crystal & space group & functional & electrons per atom (filled shells, Ag 4d) & band centre from the valence band top (filled shells, Ag 4d) [eV] & electrons per atom (filled shells, Ba 5p) & band centre from the valence band top (filled shells, Ba 5p) [eV] & electrons per atom (filled shells, Ga 4s) & band centre from the valence band top (filled shells, Ga 4s) [eV] \\
\hline
Ba$_4$AgGaS$_6$ & P2$_1$/c, #14 & r2SCAN+rVV10 & 9.9 & -3.11 & 6.0 & -12.08 & 1.0 & -7.80 \\